formula	space group	method	remark	bulk/shear modulus ratio	vl [km/s]	transverse sound velocity [km/s]	vm [km/s]	Debye characteristic temperature [K]	κL,min [W/(m K)]
CaYIrGe₂ (calcium yttrium iridium germanide)	C2/m, monoclinic	r²SCAN	metallic, and in good metals electrons carry most of the heat	2.18	4.41	2.36	2.63	283	0.66